Mo₃Si [Pm3̄n], vacancy-mediated migration of sodium, on Mo's site, paired with a vacancy of Mo
functional: PBEsol on r2SCAN geometries
remark: not checked against measurements
solute–vacancy binding energy (positive = attractive): 1.06 eV

Ta2C [P-3m1], Ca migration by the vacancy mechanism, on Ta's site, paired with a vacancy of Ta
functional: PBEsol on r2SCAN geometries
remark: not checked against measurements
solute–vacancy binding energy (positive = attractive): 1.52 eV

Ti2AlN [P63/mmc], Na migration by the vacancy mechanism, on Al's site, paired with a vacancy of Al
functional: optB86b-vdW on r2SCAN geometries
remark: not checked against measurements
solute–vacancy binding energy (positive = attractive): -0.05 eV

TiTaN₂ [I4₁/amd], V_N-mediated Pt_N diffusion, an ordered alloy
functional: DFT-r2SCAN
remark: not checked against measurements
solute–vacancy binding energy (positive = attractive): 0.25 eV

TaB₂ [P6/mmm], vacancy-mediated migration of zinc, on Ta's site, paired with a vacancy of Ta
functional: RPBE on r2SCAN geometries
remark: not checked against measurements
solute–vacancy binding energy (positive = attractive): 0.04 eV

TiSi [Pnma], Ag migration by the vacancy mechanism, on Si's site, paired with a vacancy of Si, axes b < c < a
functional: RPBE on r2SCAN geometries
remark: not checked against measurements
solute–vacancy binding energy (positive = attractive): 0.04 eV

NbN [P6̄m2], vacancy-mediated migration of chromium, on Nb's site, paired with a vacancy of Nb
functional: DFT-r2SCAN
remark: not checked against measurements
solute–vacancy binding energy (positive = attractive): 0.31 eV

ZrN [Fm3̄m], vacancy-mediated migration of cadmium, on Zr's site, paired with a vacancy of Zr
functional: DFT-r2SCAN
remark: not checked against measurements
solute–vacancy binding energy (positive = attractive): 0.03 eV